DFT results

* NaCaVF5 [C2/m, No. 12]: DFT-r2SCAN net magnetic moment μ 0.0 μB per atom
* K3HgCd2Sb3 [P-62m, No. 189]: HSEsol net magnetic moment μ 0.0 μB per atom
* Cs4CoO4 [I-42m, No. 121]: DFT-PBE net magnetic moment μ 0.0 μB per atom
* Li2CuGe [F-43m, No. 216]: DFT-r2SCAN net magnetic moment μ 0.0 μB per atom
* GaCrF6 [R-3, No. 148]: DFT-r2SCAN net magnetic moment μ 0.4 μB per atom
* Li2AgAuO4 [P4_2/mnm, No. 136]: DFT-r2SCAN net magnetic moment μ 0.0 μB per atom
* AgInF4 [I-4m2, No. 119]: r2SCAN+rVV10 net magnetic moment μ 0.0 μB per atom
* ZnCoMnO3 [Cc, No. 9]: r2SCAN+U net magnetic moment μ 0.0 μB per atom